Calculated properties

- AlCl3 adsorbed on amorphous HfO2 (F: 6.7 nm⁻²), molecular adsorption, coverage 0.84 nm⁻²: r2SCAN+rVV10 (remark: one small patch, and a learned potential made the glass; the surface is metastable, as it has a lower form) shortest adsorbate–surface Cl–Hf distance 2.77 Å, shortest adsorbate–surface Al–F distance 1.74 Å, maximum change in Al–Cl bond length upon adsorption 0.103 Å